At the GLLB-SC level, CaSiF6 [R-3] (-1% uniaxial strain along [0001]) shows a theoretical minimum direct band gap of 13.90 eV.

According to HSE, TlBiF6 [No. 225] (-1.2% uniaxial strain along [001]) has a theoretical minimum direct band gap of 4.359 eV, a hole effective mass (harmonic mean over directions) of 0.673 mₑ, an E_strain of 2.080 meV/atom and a σ_uniaxial (tensile > 0) of -2.345 GPa.

At the HISS level, C10H18Br2N4S2Sn [No. 2] (-1.2% uniaxial strain along [010]) (remark: doubtful: the cell's symmetry or starting geometry may have kept it from a lower structure) shows a theoretical minimum direct band gap of 4.930 eV and a hole effective mass (harmonic mean over directions) of 2.642 mₑ.

According to HSE, Ca2GeSe4 [No. 11] has a theoretical minimum direct band gap of 2.147 eV.